Calculated properties

O vacancy plus Cl close to the interface between amorphous HfO₂ and a WS₂ monolayer, 1.1 Å into the amorphous HfO2 from interface 1 by HISS (remark: one site in one model; shallow levels aren't counted) -> lowest-energy charge state throughout the monolayer WS₂ gap 1 e